Calculated properties

Q: What does r²SCAN molecular dynamics give for the recoil ejection of OH from the surface of hydroxylated monoclinic HfO2(-111), with 2.3 terminal OH, 2.3 bridging OH and 2.3 H2O per nm² (kick along the outward normal to the group OH as a whole, which has 1 O-Hf bond to the surface and whose O lies 0.56 Å below the highest atom, 1.31 nm² cell at 0 K) (remark: not checked against measurements; the fragment may still share charge with the slab where its flight was stopped; the threshold for a recoil of one of its atoms alone could be quite different)?
A: The threshold recoil energy is 7.78 eV and the ratio of the threshold recoil energy to the frozen-atom removal energy is 1.29.

Q: What does r²SCAN molecular dynamics give for the recoil ejection of Mg from the surface of initially clean MgO(100) in which O is replaced by 2 Cl, 0.7 per square nanometre (outward normal recoil of Mg (4 Mg-O, 1 Mg-Cl surface bonds, depth 2.45 Å below the top atom), cell area 1.41 nm², 0 K) (remark: not checked against measurements; it passes close to another atom)?
A: The threshold recoil energy is 12.2 eV and the ratio of the threshold recoil energy to the frozen-atom removal energy is 1.17.

Q: What does r²SCAN molecular dynamics give for the recoil ejection of I from the surface of Si(100)-(2×1), with one H on each dimer atom, then modified (H replaced by I: 5.1 per nm²) (kick along the outward normal to the I atom, which has 1 I-Si bond to the surface and is outermost, 1.18 nm² cell at 0 K) (remark: this method missed its lab check on differences between elements' cohesive energies)?
A: The threshold recoil energy is 4.00 eV and the ratio of the threshold recoil energy to the frozen-atom removal energy is 1.38.

Q: What does r²SCAN molecular dynamics give for the recoil ejection of AlCl from the surface of (100)-oriented aluminum with 3.1 × 10¹⁴ chlorine atoms/cm² added to its bare surface (kick along the outward normal to the group fragment of 1 Al and 1 Cl as a whole with ligands that it shared with its neighbours, which has 6 Al-Al and 1 Cl-Al bonds to the surface and whose Al lies 3.98 Å below the highest atom, 1.27 nm² cell at 0 K) (remark: this method missed its lab check on differences between elements' cohesive energies; the threshold for a recoil of one of its atoms alone could be quite different)?
A: The threshold recoil energy is 4.24 eV and the ratio of the threshold recoil energy to the frozen-atom removal energy is 1.28.

Q: What does r²SCAN molecular dynamics give for the recoil ejection of S from the surface of initially bare Cu(111), then modified (added S: 4.6 per nm²) (kick along the outward normal to the S atom, which has 3 S-Cu bonds to the surface and is outermost, 0.66 nm² cell at 0 K) (remark: this method missed its lab check on differences between elements' cohesive energies; may be off, as the trajectory didn't conserve energy well)?
A: The threshold recoil energy is 4.81 eV and the ratio of the threshold recoil energy to the frozen-atom removal energy is 1.06.

Task: estimate the r²SCAN molecular dynamics result for the recoil ejection of Cl from the surface of reconstructed OH-terminated amorphous InGaZnO4 surface with 3.4 HCl/nm² added (outermost Cl atom with 1 Cl-Zn bond to the surface, recoil along the outward surface normal, 1.16 nm² cell, 0 K) (remark: not checked against measurements; the fragment may still share charge with the slab where its flight was stopped; a learned potential made the glass).
Answer: threshold recoil energy 5.56 eV and ratio of the threshold recoil energy to the frozen-atom removal energy 1.22